Q: What does r2SCAN+U give for orthorhombic K₂NaPuO₅ (Immm, #71)?
A: The volume per atom is 17.3 Å3/atom.

Q: What does r²SCAN give for tetragonal Co₄IrAl₅ (P4/mmm, #123)?
A: The stiffness matrix element C11 is 319 GPa, the stiffness matrix element C12 is 136 GPa, the stiffness matrix element C13 is 122 GPa, the stiffness matrix element C33 is 373 GPa, the stiffness matrix element C44 is 150 GPa and the stiffness matrix element C66 is 158 GPa.

Task: estimate the r²SCAN result for GaCr2Se4 (Fd-3m).
Answer: asymmetry parameter of the electric field gradient at Se 0.00

Task: estimate the r²SCAN result for tetragonal ScNi₄Ge₂ (P4₂/mnm, #136).
Answer: plasma energy 3.21 eV, root mean square (RMS) electron velocity on the Fermi surface 2.40 ×10⁵ m/s, product of electrical resistivity ρ and carrier mean free path λ 13.0 ×10⁻¹⁶ Ω m², ħω_p,min 2.76 eV, largest intraband plasma frequency 3.97 eV and resistivity scaling figure of merit ρλ for the best axis 9.69 ×10⁻¹⁶ Ω m²

Q: What does r²SCAN give for LaPdGa2Si (Imm2)?
A: The volume per atom is 19.0 Å3/atom.

Task: estimate the r²SCAN result for monoclinic PdPt₂Ga₂ (C2/m, #12).
Answer: real dielectric function ε1(633 nm) -7.3 and imaginary part of the dielectric function at 633 nm 16

Task: estimate the r²SCAN result for Ce3Tb5N8 (R-3m).
Answer: volume per atom 15.4 Å3/atom

Task: estimate the r2SCAN+rVV10 result for orthorhombic La₃SnO (Cmmm, #65).
Answer: CIELAB lightness L* 76, a* value 0.00, CIE b* 4 and C* (CIELAB color) 4

Q: What does r²SCAN give for ScCuP2 (P4/nmm)?
A: The ε″ (interband, 0.5 eV) is 23, the ε″ (interband, 0.75 eV) is 22, the ε″ (interband, 1 eV) is 18, the ε″ (interband, 1.25 eV) is 16, the ε″ (interband, 1.5 eV) is 16 and the ε″ (interband, 2 eV) is 16.

Task: estimate the r²SCAN result for Y2FeIr4B4 (Fmmm).
Answer: CIELAB lightness L* 77, a* value 1, CIE b* 3 and C* (CIELAB color) 3

Q: What does r²SCAN give for monoclinic Pt₅Ag₆ (C2/m, #12)?
A: The avg. Bader charge (Pt) is -0.25 e and the avg. Bader charge (Ag) is 0.21 e.

Task: estimate the r2SCAN+rVV10 shifted to the HSE06 gap result for C3H4N3ORbS3 (P-1).
Answer: long-wavelength refractive index 1.97, optical dielectric constant 3.88, refractive index at 589 nm 2.07, Δn(λ → ∞) 0.516, birefringence (λ = 589 nm) 0.652 and constringence 11